First-principles data

[PET-MAD (a learned potential)] Σ13(320) grain boundary in Mo, second form, with S in hole 1 and its roomy atom taken out and S for its tight atom: segregation energy per defect = -1.66 eV, excess volume = 1.21 Å
[PET-MAD (a learned potential)] a Σ5 twist (100) grain boundary in Cu with S in hole 1 and S for its tight atom: segregation energy per defect = -0.24 eV, boundary energy = 0.58 J/m², excess volume = 1.03 Å
[r2SCAN] Cu Σ11(113) grain boundary with O at interstitial sites 1 and 2: segregation energy per defect = -0.818 eV, boundary energy = -2.12 J/m², excess volume = 1.75 Å, specific resistance = 1.437 fΩ m²
[PET-OMATPES (a learned potential)] Σ5 twist (100) grain boundary in Co, second form, with B in hole 1 and S in hole 2 and S for its roomy atom: segregation energy per defect = -1.72 eV, boundary energy = -1.06 J/m², excess volume = 1.12 Å
[r2SCAN] a Σ3(111) grain boundary in Cu with its roomy atom taken out and its tight atom taken out, in a 4-fold cell: segregation energy per defect = -0.156 eV, excess volume = 0.735 Å, specific resistance = 0.3143 fΩ m²
[PET-MAD (a learned potential, grain ang: 16, relaxed ang: 12)] (11-24) ruthenium grain boundary with the atom at its small-volume site removed: segregation energy per defect = -0.952 eV, boundary energy = 2.32 J/m², excess volume = 0.329 Å
[PET-MAD (a learned potential)] Σ11(332) grain boundary in Mo with C in hole 3 and O for its roomy atom and O for its tight atom: segregation energy per defect = -1.94 eV, excess volume = 1.01 Å
[PET-MAD (a learned potential)] Mo Σ13(510) GB + S_i (site 1) + C_i (site 2): segregation energy per defect = -2.27 eV, boundary energy = -1.18 J/m², excess volume = 0.678 Å
[PET-MAD (a learned potential)] (10-15) grain boundary in Ru with S substituted at both the large- and small-volume sites: segregation energy per defect = -1.01 eV, boundary energy = 0.698 J/m², excess volume = 0.948 Å
[PET-MAD (a learned potential)] Mo Σ5(310) GB with two C interstitials (sites 1 and 2) in a 3× supercell: segregation energy per defect = -1.68 eV, boundary energy = 0.505 J/m², excess volume = 0.449 Å
[PET-MAD (a learned potential)] Mo Σ13(510) GB + S_i (site 1) + O_i (site 2): segregation energy per defect = -2.61 eV, excess volume = 0.688 Å
[r2SCAN (on a learned potential's structure, mesh ang: 32)] 2-fold supercell of the Σ5(210) copper grain boundary with carbon segregated to interstitial position 2 and the host atom at the spacious site removed: segregation energy per defect = -0.344 eV, boundary energy = 1.27 J/m²
[PET-MAD (a learned potential)] Mo Σ9(114) grain boundary with a vacancy at the tight site: segregation energy per defect = -2.63 eV, boundary energy = 1.86 J/m², excess volume = 0.226 Å
[PET-MAD (a learned potential)] (10-11) grain boundary in ruthenium with carbon occupying interstice 1 and replacing the host atom at the spacious site: segregation energy per defect = -0.166 eV, boundary energy = -0.00544 J/m², excess volume = 1.18 Å
[PET-MAD (a learned potential)] Σ5(310) molybdenum grain boundary with boron segregated to interstitial position 1 and the host atom at the compressed site removed: segregation energy per defect = -2.97 eV, boundary energy = -1.71 J/m², excess volume = 0.430 Å
[PET-MAD (a learned potential)] Σ3(111) Mo GB with O inserted in cavity 2: segregation energy per defect = -2.37 eV, boundary energy = -0.401 J/m², excess volume = 0.387 Å